DFT results

compound, system, method, net spin magnetization summed over all C sites [electrons], net spin magnetization summed over all F sites [electrons], net spin magnetization summed over all Sc sites [electrons], net spin magnetization summed over all Si sites [electrons]
4H-silicon carbide, "Sc_Si-F_C complex, 4H polytype, charge -1, spin 1/2, on the hexagonal site of Si and the quasi-cubic site of C, about Cs symmetry", HSE, 0.20, 0.05, 0.21, 0.53